DFT results

| Compound | Space group | Theory | Remark | Photon energy hν at the 1 per micron onset of direct absorption [eV] | Calculated absorption onset relative to the band gap [eV] | Photon energy hν at the 10 per micron onset of direct absorption [eV] | Optical absorption coefficient for vertical transitions at a wavelength of 589 nm [per μm] | Theoretical maximum power conversion efficiency of a 0.5 μm thick solar cell from direct absorption [%] |
|---|---|---|---|---|---|---|---|---|
| NbCoBa4O8 | Cmmm | r2SCAN+U shifted to the HSE06 gap | - | 3.19 | 0.17 | 3.61 | 0.00 | 1.6 |
| BaCeP2O8 | C2 | r2SCAN shifted to the HSE06 gap | - | 3.10 | 0.06 | 3.29 | 0.00 | 3.5 |
| TbTmO2(OH)2 | Pm | r2SCAN shifted to the HSE06 gap | 4f levels left out | 6.18 | 0.52 | 6.61 | 0.00 | 0.0 |
| NbSrLi2F8 | I-4 | r2SCAN shifted to the HSE06 gap | - | 4.18 | 0.93 | 8.95 | 0.00 | 0.3 |